Calculated properties

tetragonal Ba$_3$In$_2$Se$_6$ [I4/mmm, No. 139] was studied in vdW-DF-C09, where its D(E) averaged from about 0.4 eV below to about 0.4 eV above E$_F$ equals 0.239 states/eV per atom. Within HSEsol, monoclinic TiNiAl$_6$ [C2, No. 5] (-1.6% uniaxial strain along [100]) is found to have a D(E) averaged from about 0.4 eV below to about 0.4 eV above E$_F$ of 0.283 states/eV per atom, an E(ε) − E(0) of 1.930 meV atom⁻¹ and a uniaxial tensile stress (negative in compression) of -2.770 GPa.